According to r2SCAN meta-GGA, decohesion at a (100) layer of ruthenium atoms substituting for molybdenum in Mo (space group Im3̄m, No. 229) (2.52 Ru per nm² or 1 per 4 primitive cells of the plane, neutral cell, cut between atomic planes 1.58 Å apart, with Ru on the relaxed surface after cleaving) (remark: r2SCAN probably overstates the clean faces' magnetism) has a WF (of the face with Ru) of 3.83 eV.
Measurements on Mg (phase not stated) find a work function of 3.66 eV (polycrystal or average over low-index faces). According to r2SCAN meta-GGA, Mg(101̄0) (space group P6₃/mmc, No. 194) (16.5 Å slab, relaxed in the 1×1 cell, cut between atomic planes 1.83 Å apart) has a WF of 3.70 eV.
Experimentally, Co (phase not stated) has a work function of 5 eV (typical literature value). At the r2SCAN+rVV10 on rescaled PBEsol geometries level, Co(404̄3) (space group P6₃/mmc, No. 194) (unreconstructed, terrace ending in a close pair of planes, vicinal to (10-11), lowest-energy edge termination in PBEsol, whose least coordinated atom is Co with 8 neighbours) (remark: not checked against measurements) shows a WF of 4.84 eV.
At the r2SCAN+rVV10 on rescaled PBEsol geometries level, the (0 1 -1 11) surface of Ti (space group P63/mmc) (unreconstructed, vicinal to (0001)) (remark: not checked against measurements; run without spin, though a magnetic state lies lower) shows a WF of 4.25 eV.